Formula; Space group; System; Functional; E_form (mid-gap Fermi level, growth conditions favoring the defect) [eV]
Bi₄SeS₅; C2/m; Hᵢ; the study of a defect (r2SCAN+rVV10, against HSE06's band edges); 0.10